compound; symmetry; case; theory; remark; spin-up minus spin-down electron count in the atom's Voronoi cell [electrons]
elemental silicon; -; pair made of substitutional Zn and substitutional Zn, charge +1, spin 1/2, about C2h symmetry, nucleus: Si with 4 Si at 2.35 to 2.36 Å, 3.82 Å from the atom with the most spin, mean of 2 alike; r²SCAN on HSE06 geometries; "probably depends on the cell's size; sensitive to the k-mesh"; 0.014
4H-SiC; P63mc; vacancy of C, 4H polytype, charge -1, spin 1/2, on the quasi-cubic site of C, about Cs symmetry, nucleus: C with 4 Si at 1.86 to 1.89 Å, 3.73 Å from the atom with the most spin, mean of 2 alike; r²SCAN on HSE06 geometries; -; 0.010